First-principles data

La on Mo's site (0.6 Å outside the electrode's outer plane; nearest its centre are La at 0.0 Å, O at 2.3 Å and O at 2.4 Å) in a stack of amorphous Al2O3 between Mo(110) electrodes with 6.2 more O per nm² was studied in PBEsol on r²SCAN geometries (remark: atoms' shifts narrowly missed their lab check; one small model of the interface; the stack has a lower, rebuilt form), where its defect-induced Mo 3d BE shift in the initial-state approximation (one atom, 3.4 Å from the defect center) equals -0.12 eV, its defect-induced Mo 3d BE shift in the initial-state approximation (one atom, 3.5 Å from the defect center) equals -0.02 eV and its defect-induced Mo 3d BE shift in the initial-state approximation (one atom, 3.6 Å from the defect center) equals -0.02 eV.